formula  space group  system  theory  remark  result
Hg$_3$In$_2$Se$_6$  R3, #146  -  r2SCAN+rVV10  -  mean atomic volume 29 Å³/atom
KMgH3  Pm-3m  -  r2SCAN meta-GGA  -  modulus of rigidity (G) 35 GPa; modulus of elasticity in tension 80 GPa
Cd$_4$ZnTe$_5$  I-4, #82  -  r2SCAN+rVV10  -  density ρ 5.77 g/cm³; ΔE vs. competing phases 3 meV/atom; E$_{coh}$ 2.47 eV atom⁻¹
Ba2CuF6  Cmce  -  r2SCAN+U+rVV10  the magnetic order is undecided  magnetic moment 0.1 Bohr magnetons per atom
chalcopyrite MgSnAs$_2$  I-42d, #122  -  r2SCAN meta-GGA  -  magnetic moment 0.0 Bohr magnetons per atom
B2 FeCo  Pm-3m, #221  -  r2SCAN meta-GGA  -  modulus of rigidity (G) 118 GPa; modulus of elasticity in tension 297 GPa
Fe$_7$Ni$_5$  P4/mmm, #123  -  r2SCAN meta-GGA  -  density ρ 8.39 g/cm³; ΔE vs. competing phases 14 meV/atom; E$_{coh}$ 4.74 eV atom⁻¹; density of states at the Fermi level 0.64 per eV per atom
CaPbTe$_2$  P4/nmm, #129  -  r2SCAN+rVV10  -  magnetic moment 0.0 Bohr magnetons per atom
SrSi$_7$N$_{10}$  Pc, #7  (011) facet  r2SCAN+rVV10  may be polar  surface energy per unit area 2.5 J/m2
MgIn$_2$GeN$_4$  I-42m, #121  (110) facet  r2SCAN meta-GGA  -  surface energy per unit area 1.7 J/m2
SmRhGe3  I4mm  -  r2SCAN meta-GGA  -  bulk modulus B$_0$ 110 GPa
La2PbTe  P4/mmm  -  r2SCAN+rVV10  -  magnetic moment 0.0 Bohr magnetons per atom
Li$_2$MgCl$_4$  Imma, #74  -  r2SCAN+rVV10  -  modulus of rigidity (G) 15 GPa; modulus of elasticity in tension 39 GPa
TbMnO$_4$  I4$_1$/amd, #141  -  the RPA on the spins' coupling (on r2SCAN+U's orbitals)  -  energy of antiparallel relative to parallel spins in the random phase approximation -11 meV per magnetic atom
V$_2$Ru$_3$In  P4/mmm, #123  -  DFT (PBEsol)  -  mean atomic volume 14 Å³/atom
Sc2Cr3Si4  P41212  -  r2SCAN meta-GGA  -  maximum atomic magnetic moment μ$_{max}$ 2.23 μB; magnetization 0.00 T; absolute value of the spin polarization at E$_F$ 0.00 %; E(lowest non-FM order) − E(FM) -12 meV per magnetic atom